First-principles data

ordered Hf<sub>0.5</sub>Ti<sub>0.5</sub>O<sub>2</sub> (P2<sub>1</sub>/m) by DFT-PBE (remark: doubtful) → mean electron mass 2.49 m_e
Ga2AlSbAs2 (Imm2) by DFT-PBEsol → mean electron mass 0.04 m_e
Cd<sub>5</sub>ZnSSe<sub>5</sub> (Cm), -1.2% uniaxial strain along [010] by DFT-r2SCAN → mean electron mass 0.11 m_e
HgNBr (P2<sub>1</sub>/c), at 4 GPa by PW91 → mean electron mass 0.26 m_e